1. orthorhombic N4NbTa2V (space group Pmm2, #25), carbon at the nitrogen position (C_N) (next to 1 Nb, 3 Ta and 2 V), 1 in 16: r²SCAN density of electronic states g(E) within roughly 0.4 eV on either side of the Fermi level 0.253 states/eV per atom
2. HfNb4MoN6 (space group R3), P substituting for N (site 1 of 2), 1 in 24: HSE06 density of electronic states g(E) within roughly 0.4 eV on either side of the Fermi level 0.139 states/eV per atom
3. tetragonal Al2Co3Ta (space group P4/mmm, #123): LDA (VWN) (remark: doubtful: the average over energy may be far from the value at the Fermi level itself, and can even change the other way) density of electronic states g(E) within roughly 0.4 eV on either side of the Fermi level 0.587 states/eV per atom
4. tetragonal IrV7 (space group I4/mmm, #139), neutral antisite iridium on the vanadium sublattice (Ir_V) (site 1 of 3), 32-atom cell: GAM density of electronic states g(E) within roughly 0.4 eV on either side of the Fermi level 0.887 states/eV per atom